We ran r2SCAN meta-GGA on Er2Al3C4 in P6_3/mmc and found that its enthalpy of formation is -0.40 eV per atom. When Rb2CuMo2Br9 in R3m is calculated with r2SCAN meta-GGA, the enthalpy of formation is -1.05 eV per atom. When Ba3VTe4Br in I4/mcm is calculated with DFT (PBE), the enthalpy of formation is -1.38 eV per atom. When TlNiF3 in P6_3/mmc is calculated with DFT (PBE), the enthalpy of formation is -1.72 eV per atom. When Co2ZnSi in Fm-3m is calculated with r2SCAN meta-GGA, the enthalpy of formation is -0.24 eV per atom. When HfTc2Sb in Fm-3m is calculated with r2SCAN+rVV10, the enthalpy of formation is -0.38 eV per atom. We ran DFT (PBE) on KVTe2 in P21/m and found that its enthalpy of formation is -0.59 eV per atom. When KGaGe2Se6 in P1 is calculated with r2SCAN meta-GGA, the enthalpy of formation is -0.67 eV per atom. When Sc2FeGa in Fm-3m is calculated with r2SCAN meta-GGA, the enthalpy of formation is -0.32 eV per atom. We ran r2SCAN+U+rVV10 on MnSbF8 in Cmcm and found that its enthalpy of formation is -2.52 eV per atom. When BaBe2As2 in I4/mcm is calculated with r2SCAN meta-GGA, the enthalpy of formation is -0.72 eV per atom. We ran HSE06 hybrid DFT on NaAuBr4 in P-42c and found that its enthalpy of formation is -0.70 eV per atom. We ran r2SCAN meta-GGA on CuSO4 in P2_1/m and found that its enthalpy of formation is -1.21 eV per atom. When CuSO4 (Pnma) is measured, the formation enthalpy is -771.4 kJ/mol, or -1.333 eV/atom (298 K). We ran r2SCAN meta-GGA on Lu2In2Hf3O12 in P-1 and found that its enthalpy of formation is -3.28 eV per atom. We ran r2SCAN meta-GGA on Fe3ScO6 in Pna21 and found that its enthalpy of formation is -2.17 eV per atom. We ran r2SCAN meta-GGA on CrMnB8 in P2/m and found that its enthalpy of formation is -0.25 eV per atom. We ran r2SCAN meta-GGA on PbGeO3 in R-3 and found that its enthalpy of formation is -1.65 eV per atom. When BaPbI4 in R-3m is calculated with vdW-DF-cx, the enthalpy of formation is -1.16 eV per atom. When Ba5O3I4 in Imm2 is calculated with r2SCAN+rVV10, the enthalpy of formation is -2.51 eV per atom. We ran r2SCAN+rVV10 on Ba3Si6O12N2 in P-3 and found that its enthalpy of formation is -2.98 eV per atom. When LiCl in F-43m is calculated with DFT (PBE), the enthalpy of formation is -1.87 eV per atom. When LiCl (Fm-3m) is measured, the formation enthalpy is -408.6 kJ/mol (298 K). We ran DFT (PBE) on Zr3Co5Al3 in P3m1 and found that its enthalpy of formation is -0.52 eV per atom. We ran r2SCAN+U on LiFeTiO4 in P2_12_12_1 and found that its enthalpy of formation is -2.53 eV per atom. When CsNaSn2F6 in P6_3mc is calculated with r2SCAN meta-GGA, the enthalpy of formation is -2.60 eV per atom.